[BEEF-vdW] Sc₃Pd₇ [#12], (100) face, 21.1 Å film (remark: doubtful: it includes the strain energy of another functional's geometry): surface energy = 1.4 J/m^2
[DFT (r2SCAN)] Zr2MnCu [P4/mmm], (110) surface, 4.5 Å film: surface energy = 1.4 J/m^2
[r2SCAN+SOC] KSrSb [P63/mmc], (10-10) surface, 10.0 Å film (remark: doubtful: it includes the strain energy of another functional's geometry): surface energy = 0.9 J/m^2
[PET-OMat-S (machine-learned potential)] TaV₂N [#12], (010) face, 8.7 Å film: surface energy = 2.2 J/m^2
[SevenNet-0 (machine-learned potential)] YTaGe [#129], (100) face, 4.0 Å film: surface energy = 1.4 J/m^2
[DFT (r2SCAN)] AgInSn₂ [#123], (110) face, 9.3 Å film: surface energy = 0.4 J/m^2
[hybrid DFT (HSE06)] Mg₄GaSn₅ [#123], (110) face, 7.1 Å film (remark: doubtful: it includes the strain energy of another functional's geometry): surface energy = 0.5 J/m^2
[DFT (r2SCAN)] PdAu₂Zn₆ [#12], (001) face, 7.8 Å film: surface energy = 1.1 J/m^2
[PET-OMAD-S (machine-learned potential)] W₅Ag₂ [#12], (110) face, 8.7 Å film: surface energy = 2.8 J/m^2
[DFT-PBEsol] TaV₃Ga₂C₂ [#156], (11-20) face, 5.9 Å film: surface energy = 2.9 J/m^2
[DFT (r2SCAN)] B8 baria, (10-10) face, 6.5 Å film: surface energy = 0.6 J/m^2
[DFT-PBEsol] Ga₂MnWO₈ [#65], (100) face, 9.5 Å film: surface energy = 2.0 J/m^2